| Crystal | Symmetry | System | Theory | Average volume per atom [A^3/atom] |
|---|---|---|---|---|
| TaNb<sub>3</sub>N<sub>4</sub> | Pm, monoclinic | +1% strain applied along the [010] axis | GGA-PBE | 13.1 |